First-principles data

(101) surface of α-cristobalite SiO<sub>2</sub> with 4.9 Q³ silanols/nm², band of the bend of OH bonded to Hf and Si (one mode per cell) at the reacting site after the step Hf-O-H* + SiH(NMe2)3 → Hf-O-SiH(NMe2)2* + HNMe2 (earlier: HfCl4 binds at O-H and loses Cl as HCl, then H2O replaces the grafted group's Cl with OH, releasing HCl (three times)), supercell cross-section 1.6 nm² / r²SCAN+rVV10 (remark: such values missed their lab check in r2SCAN+rVV10; the product may have lower forms) / harmonic frequency 1015 cm⁻¹